Calculated properties

## MgPt15Si8 (I-4m2, no. 119)
r²SCAN results
bulk modulus: 207 GPa

## Cd2TeSe (P-4m2)
DD-RSH-CAM with spin-orbit coupling results
theoretical band-gap energy: 1.51 eV

## (121)-oriented Ca2Ga3 surface (Immm, no. 71)
r²SCAN results
specific surface energy: 0.68 J/m^2

## Nb3NiSi3 (C2/m, no. 12)
PBEsol results
average surface energy of the equilibrium crystal shape: 2.22 J/m^2
largest {hkl} Wulff area fraction: 15 %
equilibrium morphology flatness: 1.03
elongation of the Wulff polyhedron: 1.04
equilibrium crystal shape (ECS) sphericity Ψ: 0.94
E_f of a 5 nm nanoparticle: -0.471 eV per atom

## Ag8Hg4FeGe3O16 (C2, no. 5)
r²SCAN results
remark: the magnetic order is undecided
largest atomic magnetic moment: 2.92 μ_B
net magnetization: 0.10 T

## hexagonal barium aluminate (P63, no. 173), beryllium at an interstitial site (Be_i)
the study of a defect (r²SCAN, against HSE06's band edges) results
defect formation energy (DFE) with EF at the center of the band gap, under defect-favoring growth conditions: -0.98 eV
formation energy of the interstitial with the Fermi level at midgap, referenced to the pure element: -1.33 eV

## Na2HgO2 (I4/mmm, no. 139)
r²SCAN+rVV10 results
modulus of rigidity (G): 25 GPa
Young's modulus (Y): 66 GPa

## tetragonal arsenic pentoxide, germanium dopant on an arsenic site (GeAs)
the study of a defect (r²SCAN, against HSE06's band edges, with one trapped carrier's self-interaction removed) results
defect formation energy (DFE) with EF at the center of the band gap, under defect-favoring growth conditions: 1.50 eV

## LiCaN (Pnma, no. 62)
r²SCAN+rVV10 results
bulk modulus: 76 GPa

## (010)-oriented Ta6Nb3Ru surface (P21/m, no. 11)
r²SCAN results
E_vac − EF: 4.63 eV

## LuBi3O6 (Ia-3, no. 206)
HSE06 results
theoretical band-gap energy: 3.52 eV

## Mg7Zn24SnO32 (P1, no. 1)
r²SCANh results
atomic volume: 11.9 Å³/atom

## Gd2HgS4 (Fd-3m), gap: HSE06, wavelength: 589, thickness: 500
an independent-particle absorption spectrum (r²SCAN, shifted to HSE06's gap) results
theoretical absorption onset offset E_onset − Eg: 0.05 eV
index of refraction at 589 nm: 2.72
birefringence at a wavelength of 589 nm: 0.003

## Ba8Sr7MoO4(O2)14 (P1, no. 1)
r²SCAN results
net magnetization: 0.00 μB/atom

## Sr2GeSe4 (Ama2)
an optimally tuned hybrid (PBE-based) results
tuned short-range exact-exchange mixing parameter: 35.3 %
spread Ω of the Wannier function used in the optimal tuning: 2.41 Å²

## Ba16Al31SbO64 (P1, no. 1)
r²SCAN results
atomic volume: 14.9 Å³/atom

## Cu3Pb (P63/mmc)
r²SCAN results
modulus of rigidity (G): 25 GPa
Young's modulus (Y): 68 GPa

## Lu8Y7MnO24 (C2/m)
r²SCAN0 results
remark: the magnetic order is undecided
net magnetization: 0.10 μB/atom

## AgGaTeS (Cc, no. 9), titanium dopant on a gallium site (TiGa)
the study of a defect (r²SCAN+rVV10, along one configuration coordinate) results
FWHM of the defect emission band at 300 K: 0.22 eV
total Huang-Rhys (HR) factor of the defect centre: 5.2

## (011)-oriented Dy3Cu4Sn4 surface (Immm, no. 71)
RPBE results
E_ads(N) from RPBE: 0.07 eV

## LiTi3Rh4 (R-3m), (11-20) surface
r²SCAN results
specific surface energy: 1.93 J/m^2

## Sc3Bi2Te (C2/m)
r²SCAN+rVV10 results
enthalpy of formation: -1.02 eV per atom

## thallium magnesium fluoride fluoroperovskite
r²SCAN results
atomic volume: 13.6 Å³/atom

## ScGeTe3 (P-31m, no. 162), neutral missing germanium atom (VGe)
r²SCAN+rVV10 results
vacancy-induced Δμ_tot: 0.00 μ_B